Calculated properties

Calculations on Ta3Al2C (tantalum aluminum carbide) (P4132, no. 213) (at 600 K) with r2SCAN meta-GGA yield a cubic anharmonicity of the forces at classical thermal amplitudes as a percentage of the harmonic term of 16, a four-phonon percentage of the total scattering rate of heat-carrying phonons of 4 and a percentage contribution of tunneling to thermal conductivity of 3.

With r2SCAN meta-GGA, we obtain for ZnS (zinc sulfide) (P63mc, no. 186) (at 600 K) a cubic anharmonicity of the forces at classical thermal amplitudes as a percentage of the harmonic term of 28, a four-phonon percentage of the total scattering rate of heat-carrying phonons of 31 and a percentage contribution of tunneling to thermal conductivity of 5.

Calculations on Mn2S4Si olivine (at 600 K) with r2SCAN meta-GGA yield a cubic anharmonicity of the forces at classical thermal amplitudes as a percentage of the harmonic term of 25, a four-phonon percentage of the total scattering rate of heat-carrying phonons of 16 and a percentage contribution of tunneling to thermal conductivity of 26.

With r2SCAN meta-GGA, we obtain for Sr3UZr2N6 (strontium uranium zirconium nitride) (C2/m, no. 12) (at 300 K) a cubic anharmonicity of the forces at classical thermal amplitudes as a percentage of the harmonic term of 12, a four-phonon percentage of the total scattering rate of heat-carrying phonons of 6 and a percentage contribution of tunneling to thermal conductivity of 5.

With r2SCAN meta-GGA, we obtain for Co2Ge (cobalt germanide) (Pnma, no. 62) (at 600 K) a cubic anharmonicity of the forces at classical thermal amplitudes as a percentage of the harmonic term of 27, a four-phonon percentage of the total scattering rate of heat-carrying phonons of 13 and a percentage contribution of tunneling to thermal conductivity of 21.

Calculations on Ba2CaBi2 (Cmc21) (at 600 K) with r²SCAN+rVV10 yield a cubic anharmonicity of the forces at classical thermal amplitudes as a percentage of the harmonic term of 27, a four-phonon percentage of the total scattering rate of heat-carrying phonons of 13 and a percentage contribution of tunneling to thermal conductivity of 15.

With r2SCAN meta-GGA, we obtain for Ge3P4 (P-43m, no. 215) (at 300 K) a cubic anharmonicity of the forces at classical thermal amplitudes as a percentage of the harmonic term of 16, a four-phonon percentage of the total scattering rate of heat-carrying phonons of 7 and a percentage contribution of tunneling to thermal conductivity of 0.00.

Calculations on delta-Lu6O12U (at 600 K) with r2SCAN meta-GGA yield a cubic anharmonicity of the forces at classical thermal amplitudes as a percentage of the harmonic term of 19, a four-phonon percentage of the total scattering rate of heat-carrying phonons of 22 and a percentage contribution of tunneling to thermal conductivity of 24.

With r²SCAN+rVV10, we obtain for Ba3Se2Te (P-3m1, no. 164) (at 600 K) a cubic anharmonicity of the forces at classical thermal amplitudes as a percentage of the harmonic term of 29, a four-phonon percentage of the total scattering rate of heat-carrying phonons of 23 and a percentage contribution of tunneling to thermal conductivity of 6.

Calculations on Cl3La4NS3 (P63mc, no. 186) (at 300 K) with r2SCAN meta-GGA yield a cubic anharmonicity of the forces at classical thermal amplitudes as a percentage of the harmonic term of 16, a four-phonon percentage of the total scattering rate of heat-carrying phonons of 16 and a percentage contribution of tunneling to thermal conductivity of 26.

With r2SCAN meta-GGA, we obtain for zircon-type O4PY (at 300 K) a cubic anharmonicity of the forces at classical thermal amplitudes as a percentage of the harmonic term of 13, a four-phonon percentage of the total scattering rate of heat-carrying phonons of 5 and a percentage contribution of tunneling to thermal conductivity of 2.

With r²SCAN+U, we obtain for FeO6SbV (P42nm, no. 102) (at 300 K) a cubic anharmonicity of the forces at classical thermal amplitudes as a percentage of the harmonic term of 14, a four-phonon percentage of the total scattering rate of heat-carrying phonons of 4 and a percentage contribution of tunneling to thermal conductivity of 4.